{"formula": "gaseous InF2(OH)⁻", "case": "doublet, anion of: difluoro(hydroxo)indium", "xc": "ωB97X-D3(BJ)", "In-F distance (center to ligand) [Å]": 2.032, "In-O distance [Å]": 2.063, "F-In-F angle [degrees]": 107, "smallest F-In-O angle [degrees]": 102, "largest F-In-O angle [degrees]": 109}
{"formula": "OH-terminated amorphous SiO2 (4.1 OH nm⁻²)", "case": "reaction O-H* + RuO4 → O-RuO3(OH)* at a full inhibitor layer of butyltrihydroxysilane (bound by Si(nBu)(OH)3 + H* → SiC4H11O2* + H2O; 2.8 per nm²), 1.45 nm² cell, gas at 10 Pa", "xc": "transition-state theory on rev-vdW-DF2//r2SCAN+rVV10", "remark": "not checked against measurements; one patch of a glass that a learned potential made; the product can fall back, so it assumes a further step that takes 1 s; the slab has a lower form; with estimated vibrations", "log10 of the net rate per site in s⁻¹, ignoring competing reactions (150 °C)": -25.3, "log10 of the net rate per site in s⁻¹, ignoring competing reactions (250 °C)": -22.8, "log10 of the net rate per site in s⁻¹, ignoring competing reactions (350 °C)": -21.1}
{"formula": "clean GaN(10-10) surface", "case": "reaction GeH4(g) → GeH3* + H* (dissociative adsorption; GeH3 goes to the N atom and H to the Ga atom) at two bonded surface atoms (bare Ga and bare N), 1.32 nm² cell", "xc": "transition-state theory on ωB97M-V//r2SCAN+rVV10", "remark": "r2SCAN+rVV10 missed its lab check on barriers", "log10 of the rate of crossing the barrier in s⁻¹ (from the gas at 1 Torr, per free site, 700 °C)": 2.3, "log10 of the rate of crossing the barrier in s⁻¹ (from the gas at 1 Torr, per free site, 900 °C)": 2.5, "log10 of the rate of crossing the barrier in s⁻¹ (from the gas at 1 Torr, per free site, 1100 °C)": 2.6, "log10 of the rate constant of crossing the barrier in s⁻¹ (from the adsorbed state, 700 °C)": 9.4, "log10 of the rate constant of crossing the barrier in s⁻¹ (from the adsorbed state, 900 °C)": 9.8, "log10 of the rate constant of crossing the barrier in s⁻¹ (from the adsorbed state, 1100 °C)": 10.1}
{"formula": "tetragonal (P42/nmc) Hf0.5Zr0.5O2 with Y on 3.12% of the cation sites, Gd on 3.12% of the cation sites and compensating vacancies on 1.56% of the O sites", "case": "stress-free, one quasi-random Hf15Zr15YGdO63 cell", "xc": "DFT (PBEsol)", "remark": "not checked against measurements", "mean optical permittivity": 5.32}
{"formula": "In–As bond cleavage in In(OH)2(H2O)-AsH2 (a cluster model of InAs) by OH⁻ in aqueous solution", "case": "3 further explicit waters, etchant at 1 mol/L, hydrolysis", "xc": "r2SCAN-D4/SMD//B3LYP-D4", "remark": "this method missed its lab check; the change with temperature is unreliable; the metal has fewer neighbors than in many solids, so may react far more easily than its film; the metal may hold too few waters; ωB97M-V's barriers on metals are below measured ones", "log10 of the Eyring rate per bond in s⁻¹ (80 °C, 1 mol/L of etchant)": -3.0}
{"formula": "Ge (Fd-3m) with In on 1.85% of the Ge sites (8.1×10²⁰ cm⁻³)", "case": "periodic array of neutral dopants, at the undoped r2SCAN lattice, no spin-orbit coupling, conduction band edge taken at L", "xc": "LAK on r2SCAN geometries", "remark": "the same calculation in HSE06 missed its lab check", "rise of the absorption edge (undoped host with as many holes in rigid bands) [eV]": 0.660, "optical effective mass (undoped host with as many holes in rigid bands) [m_e]": 0.303, "unscreened plasma energy (undoped host with as many holes in rigid bands) [eV]": 1.92}
{"formula": "tetragonal (P42/nmc) Hf0.5Zr0.5O2 with Sc on 3.12% of the cation sites and Ta on 3.12% of the cation sites", "case": "stress-free, one quasi-random Hf15Zr15ScTaO64 cell", "xc": "r2SCAN+rVV10", "density [g/cm³]": 8.277, "effective polar phonon frequency [cm-1]": 137}
{"formula": "gas-phase dissociative ionization e⁻ + W(iPr)F5 → W(iPr)F4 + F⁺ + 2 e⁻", "xc": "ωB97M-V//ωB97X-D3(BJ)", "remark": "not checked against measurements", "thermochemical threshold energy at 0 K [eV]": 21.64}